Calculated properties

Cu$_3$InSe$_6$ (space group Cmmm)
functional: DFT-r2SCAN
electronic DOS in a window of about ±0.2 eV centered on the Fermi energy: 0.703 states/eV per atom

Rh$_3$Ag$_2$ (space group R-3m), constrained to the Rh$_3$Pd$_2$ lattice
functional: DFT-PBEsol
electronic DOS in a window of about ±0.2 eV centered on the Fermi energy: 1.057 states/eV per atom

Ta$_8$Pt (space group I4/mmm)
functional: SCAN+rVV10
electronic DOS in a window of about ±0.2 eV centered on the Fermi energy: 0.741 states/eV per atom

Ni$_2$GeSi (space group P2$_1$/m), +2% (001) biaxial strain
functional: DFT-PBEsol
electronic DOS in a window of about ±0.2 eV centered on the Fermi energy: 0.264 states/eV per atom
strain energy E$_s$: 8.278 meV per atom
mean in-plane stress σ$_∥$ (positive = tensile): 5.015 GPa

HFeOSe (space group Pm)
functional: DFT-PBEsol
electronic DOS in a window of about ±0.2 eV centered on the Fermi energy: 0.485 states/eV per atom
largest atomic spin magnetic moment: 2.896 μB

WGaP (space group C2), +4.5% biaxial strain in (001), no Poisson relaxation
functional: DFT-r2SCAN
electronic DOS in a window of about ±0.2 eV centered on the Fermi energy: 0.305 states/eV per atom
strain energy E$_s$: 56.68 meV per atom
mean in-plane stress σ$_∥$ (positive = tensile): 12.66 GPa

LaFeSi (space group P4/nmm), -3% biaxial strain in the (100) plane
functional: r2SCAN+SOC
electronic DOS in a window of about ±0.2 eV centered on the Fermi energy: 0.883 states/eV per atom
strain energy E$_s$: 14.29 meV per atom
mean in-plane stress σ$_∥$ (positive = tensile): -4.063 GPa

SrCa$_3$Ir$_2$Ag$_2$N$_2$ (space group Fmmm)
functional: vdW-DF2
electronic DOS in a window of about ±0.2 eV centered on the Fermi energy: 0.418 states/eV per atom

LaPd$_3$B (space group Pm-3m)
functional: PBEsol+U
electronic DOS in a window of about ±0.2 eV centered on the Fermi energy: 0.859 states/eV per atom

Mn2Fe3In4 (space group P-3m1), at 12 GPa
functional: DFT-r2SCAN
electronic DOS in a window of about ±0.2 eV centered on the Fermi energy: 0.445 states/eV per atom
spin polarisation in the vicinity of the Fermi level: -42.14 %
largest atomic spin magnetic moment: 3.544 μB

Mo$_4$Cu$_3$ (space group Fmmm)
functional: HISS
electronic DOS in a window of about ±0.2 eV centered on the Fermi energy: 0.549 states/eV per atom

Mo$_2$In$_2$C (space group P6$_3$/mmc)
functional: DFT-PBEsol
electronic DOS in a window of about ±0.2 eV centered on the Fermi energy: 0.484 states/eV per atom

Hf2InC MAX phase (space group P63/mmc), -3% uniaxial strain along [1-100]
functional: DFT (LDA)
electronic DOS in a window of about ±0.2 eV centered on the Fermi energy: 0.255 states/eV per atom

Co3PtNi4 (space group Cm)
functional: HISS
electronic DOS in a window of about ±0.2 eV centered on the Fermi energy: 0.230 states/eV per atom
spin polarisation in the vicinity of the Fermi level: -15.43 %
largest atomic spin magnetic moment: 2.194 μB

Ge$_3$S$_2$Te$_4$ (space group P3m1), +1% biaxial strain in (0001), no Poisson relaxation
functional: r2SCAN+rVV10
electronic DOS in a window of about ±0.2 eV centered on the Fermi energy: 0.587 states/eV per atom
strain energy E$_s$: 1.536 meV per atom
mean in-plane stress σ$_∥$ (positive = tensile): 1.030 GPa

Lu$_2$AuCu (space group Pmc2$_1$)
functional: PBEsol+D3(BJ)
electronic DOS in a window of about ±0.2 eV centered on the Fermi energy: 0.737 states/eV per atom

WTi$_5$Al$_2$ (space group P-4m2)
functional: BEEF-vdW
electronic DOS in a window of about ±0.2 eV centered on the Fermi energy: 1.450 states/eV per atom
spin polarisation in the vicinity of the Fermi level: 6.09 %
largest atomic spin magnetic moment: 0.240 μB

Ti$_2$Mo$_3$ (space group C2/m)
functional: DFT (LDA)
electronic DOS in a window of about ±0.2 eV centered on the Fermi energy: 1.069 states/eV per atom

Fe$_2$Co (space group P-3m1), -1.2% (0001) biaxial strain
functional: HSE12s
electronic DOS in a window of about ±0.2 eV centered on the Fermi energy: 0.370 states/eV per atom
spin polarisation in the vicinity of the Fermi level: -49.07 %
largest atomic spin magnetic moment: 3.173 μB

Pt$_2$Sn$_3$ (space group P6$_3$/mmc)
functional: DFT-r2SCAN
electronic DOS in a window of about ±0.2 eV centered on the Fermi energy: 0.309 states/eV per atom

tungsten carbide (space group F-43m)
functional: rSCAN
electronic DOS in a window of about ±0.2 eV centered on the Fermi energy: 0.525 states/eV per atom
average electron speed at the Fermi level: 4.432 10⁵ m/s
relative energy vs. the P4/nmm polymorph: 239.5 meV per atom

Hf$_2$NbGa (space group Cmcm), constrained to the Hf$_2$NbAl lattice
functional: r2SCAN+SOC
electronic DOS in a window of about ±0.2 eV centered on the Fermi energy: 0.813 states/eV per atom

CePt$_4$In (space group F-43m)
functional: DFT-HSE06
electronic DOS in a window of about ±0.2 eV centered on the Fermi energy: 0.543 states/eV per atom

TaW$_4$Cr$_4$ (space group I4/mmm)
functional: r2SCAN+SOC
electronic DOS in a window of about ±0.2 eV centered on the Fermi energy: 0.492 states/eV per atom